wurtzite AlN (P63mc), Pd on Al's site, charge +1, spin 1, about C3v symmetry, nucleus: Al with 4 N at 1.87 to 1.93 Å, 3.19 Å from the atom with the most spin, mean of 3 alike by PBEsol on HSE06 geometries (remark: the isotropic part lacks core polarization) → ²⁷Al Fermi contact coupling A_iso 3.77 MHz, axial part b of the aluminum-27 hyperfine interaction (A∥ = A_iso + 2b) 0.59 MHz
alpha-aluminum(III) oxide, rhodium at an interstitial site (Rhᵢ), charge +2, spin 1/2, about Ci symmetry, nucleus: Al with 6 O at 1.80 to 2.10 Å, 2.86 Å from the atom with the most spin, mean of 2 alike by r2SCAN on HSE06 geometries (remark: the isotropic part lacks core polarization) → ²⁷Al Fermi contact coupling A_iso -3.16 MHz, axial part b of the aluminum-27 hyperfine interaction (A∥ = A_iso + 2b) 0.66 MHz